| Formula | Case | Method | Remark | Thermodynamic energy threshold E_thr at 0 K [eV] |
|---|---|---|---|---|
| the gas-phase dissociative electron attachment e⁻ + MoOCl(OEt) → MoO(OEt) + Cl⁻ | - | PBE0-D3(BJ)//ωB97X-D3(BJ) | not checked against measurements | 0.79 |
| gas-phase dissociative electron attachment e⁻ + Ga(C5Me5)Me → GaMe + C5Me5⁻ | - | ωB97M-V//ωB97X-D3(BJ) | not checked against measurements | -0.24 |
| the gas-phase dissociative electron attachment e⁻ + TeMe(SMe) → TeMe⁻ + SMe | - | r2SCAN-D4//ωB97X-D3(BJ) | not checked against measurements | 0.48 |
| Cl-loss channel forming AlF2⁻ in DEA to gaseous AlF2Cl | - | CCSD(T)//ωB97X-D3(BJ) | not checked against measurements | 3.00 |
| the gas-phase dissociative ionization e⁻ + Ir(MeCp)(CO)2 → Ir(CO)2 + MeCp⁺ + 2 e⁻ | - | B2GP-PLYP-D3(BJ)//ωB97X-D3(BJ) | not checked against measurements; a ground state's spin is unsure | 12.27 |
| electron-impact ion-pair formation from gas-phase Mo(PF3)2 yielding Mo(PF3)⁺ and PF3⁻ | - | B2GP-PLYP-D3(BJ)//ωB97X-D3(BJ) | not checked against measurements; a ground state's spin is unsure | 8.33 |
| the gas-phase ion-pair formation e⁻ + NbO(OMe)2 → Nb(OMe)2⁺ + O⁻ + e⁻ | - | PBE0-D3(BJ)//ωB97X-D3(BJ) | not checked against measurements | 12.36 |
| gas-phase ion-pair formation e⁻ + IrCp(PH3) → Ir(PH3)⁺ + Cp⁻ + e⁻ | - | PBE0-D3(BJ)//ωB97X-D3(BJ) | not checked against measurements | 8.85 |
| the gas-phase dissociative ionization e⁻ + Mo(NtBu)2(NMe2) → Mo(NtBu)(NMe2) + NtBu⁺ (rearranged) + 2 e⁻ | - | PBE0-D3(BJ)//ωB97X-D3(BJ) | not checked against measurements | 10.55 |
| gas-phase ion-pair formation e⁻ + GeH2(SMe2) → GeH(SMe2)⁺ + H⁻ + e⁻ | - | CCSD(T)//ωB97X-D3(BJ) | not checked against measurements | 8.53 |
| Br⁺ fragment ion production via e⁻ + IrCl2Br2 → IrCl2Br + Br⁺ + 2e⁻ in the gas phase | - | ωB97M-V//ωB97X-D3(BJ) | not checked against measurements; a ground state's spin is unsure | 13.29 |
| gas-phase dissociative ionization e⁻ + MeCN → CH2CN + H⁺ + 2 e⁻ | parent molecule: acetonitrile | r2SCAN-D4//ωB97X-D3(BJ) | - | 17.40 |
| ion-pair production in the gas phase (e + PO2Br → PO2⁺ + Br⁻ + e) | - | r2SCAN-D4//ωB97X-D3(BJ) | not checked against measurements | 10.39 |
| I-loss channel forming InF2⁻ in DEA to gaseous InF2I | - | r2SCAN-D4//ωB97X-D3(BJ) | not checked against measurements | -0.50 |
| gas-phase electron-impact dissociative ionization AgH + e⁻ → H⁺ + Ag + 2e⁻ | - | B2GP-PLYP-D3(BJ)//ωB97X-D3(BJ) | not checked against measurements | 15.73 |
| gas-phase electron-impact dissociative ionization CoCl2(NH2) + e⁻ → NH2⁺ + CoCl2 + 2e⁻ | - | B2GP-PLYP-D3(BJ)//ωB97X-D3(BJ) | not checked against measurements; an electronic state is unsure | 12.09 |